O-precovered Ru(0001) (0.25 ML, hcp sites, 2×2), O atom (in C12H9Co2O6; bonded to C; O-C 1.18 Å) of reacted dicobalt hexacarbonyl tert-butylacetylene (split into C12H9Co2O6 (on O and Ru) and H (on Ru)), at a coverage of 0.57/nm² by RPBE ΔSCF on r2SCAN+rVV10 geometries (remark: not checked against measurements; other products may be lower) => core-level O 1s binding-energy shift (relative to O bonded to C in gaseous CCTBA, after adding the adsorbate-free surface's work function) -3.24 eV
β-Si₃N₄(0001) with 6.0 NH₂/nm² and 6.0 NH/nm², band of the scissor of CH2 bonded to C and N (mixed with the antisymmetric deformation of CH3 bonded to C; the higher in wavenumber of 2 such; one mode per cell) at the reacting site before the step N-Hf(NH2)(NEtMe)2* + NH3 → N-Hf(NH2)2(NEtMe)* + HNEtMe (earlier: Hf(NEtMe)4 binds at N-H and loses NEtMe as HNEtMe, then NH3 replaces the grafted group's NEtMe with NH2, releasing HNEtMe), 1.5 nm² surface cell by PBEsol (remark: such values missed their lab check in r2SCAN+rVV10) => harmonic wavenumber 1438 cm-1
zircon-type HfSiO₄, Sb atom occupying a Hf lattice site (SbHf), net spin moment: 0 μB for charge -3, 1 μB for charge -4 by DD-r2SCAN (remark: one charge is never the lowest (negative U)) => mass-weighted displacement ΔQ between the charge states (-3/-4) 3.90 amu^½ Å, largest displacement of an atom between the charge states (-3/-4) 0.28 Å
monoclinic ZrO₂, Nb–H defect pair (Nb_Zr–Hᵢ), net charge 0 e by r2SCAN => Bader charge of Zr (one atom 3.7 Å from the defect's centre) 2.66 e, Bader charge of Zr (one atom 3.8 Å from the defect's centre) 2.66 e, Bader charge of O (one atom 4.4 Å from the defect's centre) -1.36 e
Mo(110) with no preadsorbed species, gain peak (mostly the O-H stretch of OH bonded to three Mo) in the infrared difference spectrum (after less before, reacting groups only, field normal to the surface, 20 cm-1 line width) of the step H2O → OH* + H* (H2O dissociates at a bond to H), 1.1 nm² surface cell by r2SCAN+rVV10 (remark: not checked against measurements; the product may have lower forms) => infrared intensity gained (per cell, as that of one line of the same height) 45 km/mol
m-HfO₂, Mg–Ti defect pair (MgHf–TiHf), charge -1, spin 1/2, about C1 symmetry, nucleus: Hf with 7 O at 2.05 to 2.23 Å, 2.23 Å from the atom with the most spin by PBEsol on HSE06 geometries (remark: this charge is never the stable one) => net spin on the atom (in its Voronoi cell) -0.010 electrons
luzonite Ga₃AlAs₄ in P-43m, #215, B interstitial defect (Bᵢ), chemically ordered alloy by HSE06 (remark: a lower state may be missing; this method missed its lab check) => transition level above valence band (+1/-1) 1.18 eV, transition level below conduction band (+1/-1) 0.49 eV
α-cristobalite SiO₂(101) at a single-silanol coverage of 4.9 groups/nm², etch step (*O)3Si(CH3) + OH(g) → (*O)3Si(CH2•) + H2O(g) (OH• taking H), cell area 1.63 nm² by HSE06-D3(BJ)//r2SCAN+rVV10 => calculated gap of the thin slab with its surface states (before the step) 7.57 eV, highest occupied level of the slab (before the step, relative to vacuum) -8.83 eV, lowest unoccupied level of the slab (before the step, relative to vacuum) -1.27 eV, calculated gap of the thin slab with its surface states (at the transition state) 3.96 eV, calculated gap of the thin slab with its surface states (after the step, with any gaseous product gone) 4.03 eV, highest occupied level of the slab (after the step, with any gaseous product gone, relative to vacuum) -6.94 eV
SnHCl₃ + BH₃ → SnH₂Cl₂ + BH₂Cl (gas-phase ligand exchange) by r2SCAN-D4//ωB97X-D3(BJ) (remark: not checked against measurements) => reaction enthalpy at 298 K -22.8 kJ/mol
amorphous 1:2:1 indium-gallium-zinc oxide, In atom (bonded to 5 O; 2.97 Å from the defect) at interstitial H (charge +1; as a hydroxyl; nearest metals In at 2.6 Å, Zn at 2.7 Å, In at 2.8 Å, Zn at 2.9 Å and In at 3.0 Å) by r2SCAN (remark: not checked against measurements; a learned potential made the glass; without the cell's charged background, about 0.2 eV higher per unit of positive charge; with the core hole its sign may differ) => initial-state In 1s binding-energy shift (relative to its element's mean in the defect-free film) -0.05 eV, initial-state In 1s binding-energy shift (relative to the same atom without the defect) 0.00 eV
short-circuited Ru(0001)/ZrO₂(111)/Ru(0001) capacitor with a polar Pca2_1 film, 6 cation planes thick, hcp Ru strained to fit the film, abrupt single-domain model, polarization counted from cubic fluorite, polarized from bottom to top, with one O vacancy just under cation plane 6 from the bottom (by its place in the cubic fluorite), on a site that is fourfold in the bulk, one per 46 Å², neutral cell, planes counted from the interface that the polarization points away from by r2SCAN+rVV10 (remark: not checked against measurements) => out-of-plane polar cation-anion offset in cation plane 1 0.14 Å, out-of-plane polar cation-anion offset in cation plane 2 0.16 Å, out-of-plane polar cation-anion offset in cation plane 3 0.15 Å, out-of-plane polar cation-anion offset in cation plane 4 0.15 Å, out-of-plane polar cation-anion offset in cation plane 5 0.13 Å, out-of-plane polar cation-anion offset in cation plane 6 0.40 Å
CH2NH adsorbed on Al/Cu-terminated θ-CuAl2(101) by optB88-vdW//rev-vdW-DF2 (remark: the same calculation in rev-vdW-DF2 missed its lab check on binding energies) => harmonic free energy of adsorption at 10 Pa (200 °C) -0.36 eV, harmonic free energy of adsorption at 10 Pa (300 °C) -0.09 eV, harmonic free energy of adsorption at 10 Pa (400 °C) 0.18 eV